Simulation summary

Task: estimate the rev-vdW-DF2 result for the band of the O-H stretch of OH bonded to C and Hf (one mode per cell) at the reacting site after the step O-HfCl3* + glycol → O-HfCl2(OCH2CH2OH)* + HCl (earlier: HfCl4 binds at O-H and loses Cl as HCl) on alpha-cristobalite SiO2 (101) surface carrying 4.9 × 10¹⁴ single silanols/cm² (1.6 nm² per periodic cell) (remark: the product may have lower forms).
Answer: mean bond length ⟨r⟩ of the stretching bonds 0.974 Å